Simulation summary

r2SCAN molecular dynamics run on bare monoclinic HfO2(-111), one impact of a neutral 25 eV H atom, incident along the normal, aimed at a point 0.1 Å from the highest Hf atom, on a line that passes 1.69 Å from O at the top and 0.10 Å from Hf 0.9 Å below the top, slab at 0 K, depths below the host's highest atom, negative above it (remark: one trajectory, not a mean) finished: distance between the projectile and the closest atom at time 0.1 fs = 3.28 Å, distance between the projectile and the closest atom at time 1 fs = 2.76 Å, distance between the projectile and the closest atom at time 1.9 fs = 2.29 Å, distance between the projectile and the closest atom at time 2.9 fs = 1.82 Å, distance between the projectile and the closest atom at time 3.8 fs = 1.20 Å, distance between the projectile and the closest atom at time 4.7 fs = 0.84 Å
r2SCAN with semicore states run on a-In–Ga–Zn–O with cation ratio In:Ga:Zn = 2:3:1, Ga atom (bonded to 4 O at 1.78 to 1.92 Å), defect-free quenched configuration #1 (remark: such values missed their lab check; a learned potential made the glass) finished: ⁷¹Ga C_Q = 24.9 MHz